| formula | space group | case | method | remark | result |
|---|---|---|---|---|---|
| CoNiGa₂ | P4/mmm, No. 123 | - | r2SCAN | - | mass per unit volume 9.02 g/cc; formation energy with respect to competing phases 35 meV atom⁻¹; E_coh 4.04 eV atom⁻¹; density of states at the Fermi energy 0.35 per eV per atom |
| NaInTe2 | I-42d | - | r²SCAN+rVV10 | - | shear modulus 5 GPa; tensile modulus 14 GPa |
| BaCaCoN2 | C2/m | (001) surface | r2SCAN | - | surface energy 0.47 J m-2 |
| NiVO₄ | C2/m, No. 12 | - | Boltzmann equation in r²SCAN | without scattering by electrons or spins | lattice thermal conductivity anisotropy κ_max/κ_min at room temperature (r2SCAN) 1.85; lowest directional κL at room temperature (r2SCAN) 5.79 W/(m K); directionally averaged lattice thermal conductivity κL at room temperature from the r2SCAN phonon BTE 8.83 W/(m K) |
| rock-salt niobium mononitride | - | - | r²SCAN, with independent particles | - | film extinction coefficient at 248 nm 1.17; real part of the film's complex refractive index at 248 nm 2.12 |
| perovskite cadmium metastannate | - | - | strained cells' stresses (r²SCAN) | - | longitudinal modulus used as AMSET input 296 GPa |
| ScGaO₃ | P6₃cm, No. 185 | - | r2SCAN | - | r2SCAN phonon thermal conductivity κph in the direction of best heat conduction at room temperature 13.40 W/(m K) |
| Na₂ZnSnO₄ | P2/m, No. 10 | - | r²SCAN+rVV10 | - | average volume per atom 11.3 A^3/atom |